First-principles data

Task: estimate the r2SCAN result for the bcc W(110) / 4 atomic planes of hcp Ti(0001) / hcp Ru(0001) junction (listed from the bottom up, matched at 10:9:12 surface cells, strained by up to 3.8%, each crystal's close-packed rows turned from the last one's by 0° then 29°) (remark: an idealized interface).
Answer: vertical distance between the facing atomic planes of Ti and the Ru above it 2.14 angstrom and minimum Ti–Ru distance between the Ti and the top Ru 2.36 angstrom

Task: estimate the r2SCAN + T-matrix result for a magnesium dopant on a zinc site (Mg_Zn) in zinc-blende ZnSe (space group F-43m) (charge-neutral) (remark: not checked against measurements).
Answer: resonant frequency of phonon–defect scattering 2.9 THz

Q: What does ωB97M-V/SMD//B3LYP-D4 with no outer waters give for the aqueous equilibrium [Cu(H2O)4]⁺ + C7H5O2⁻ ⇌ [Cu(C7H5O2)(H2O)2] + 2 H2O (ligand, in any protonation state: benzoate) (remark: this method missed its lab check; the method's mean absolute error on like measurements is 8.1 log units)?
A: The log K for binding at 25 °C is 6.2 and the standard reaction Gibbs energy at 25 °C is -35.5 kJ/mol.

Q: What does r2SCAN give for a Ga atom (bonded to 5 O; 2.56 Å from the defect) at interstitial H (charge -1; as a hydroxyl; nearest metals Ga at 2.5 Å, Ga at 2.6 Å, Ga at 2.9 Å, Ga at 3.0 Å and Zn at 3.2 Å) in amorphous In-Ga-Zn oxide (In:Ga:Zn = 1:2:1) (remark: not checked against measurements; a learned potential made the glass; metals trap two of the electrons, and in HSE06 such forms are almost never as stable as charge +1; without the cell's charged background, about 0.2 eV higher per unit of positive charge; with the core hole its sign may differ)?
A: The ΔEB(Ga 1s, initial state) with respect to the pristine-film Ga average is 0.18 eV and the initial-state Ga 1s core-level shift (CLS) from the same atom's binding energy in the pristine structure is 0.04 eV.

Q: What does optB88-vdW//r2SCAN+rVV10 give for the reaction [C5H7O2]* + Hf(NEtMe)4 → NEtMe* + [C5H7O2]Hf(NEtMe)3* (Hf(NEtMe)4 = tetrakis(ethylmethylamido)hafnium) at a full inhibitor layer of acetylacetone (enol) (bound by Hacac + OH* → C5H7O2* + H2O; 3.3 per nm²) on a-HfO2 (6.7 OH/nm²) (supercell area of 1.19 nm²) (remark: not checked against measurements; a higher saddle may lie on the way; an unconfirmed saddle; crowded by its periodic images; one patch of a glass that a learned potential made)?
A: The Ea from the adsorbed state is 2.45 eV.

Task: estimate the HSE06-D3(BJ)//r2SCAN+rVV10 result for the reaction Hf* + F* + H(Me2amd)(g) → Hf(Me2amd)* + HF(g) (Me2amd = N,N'-dimethylacetamidinate) at the added Hf atom (originally bonded to 6 F) on HfF4(100) with one added HfF4 unit (1.52 nm² cell) (remark: not checked against measurements).
Answer: reaction energy of the ligand's uptake -0.68 eV

Q: What does r2SCAN+rVV10 give for the etch step (*NH)3SiF + HF(g) + HF(g) → (*NH)2SiF2 + *NH2 + HF(g) (HF breaking the Si-N back bond, with a second HF as the proton's relay; NH in place of three of the site's O neighbours) on α-cristobalite SiO2(101) with 4.9 Q3 silanols per nm² (cell area 1.63 nm²)?
A: The bond distance of the new Si–F bond in the final state is 1.60 angstrom and the bond distance of the new N–H bond in the final state is 1.01 angstrom.

Task: estimate the ωB97X-D3(BJ) result for gaseous MoCl2(CO)3 (name: tricarbonyldichloromolybdenum) (remark: a ground state's spin is unsure).
Answer: ZPE correction 0.754 eV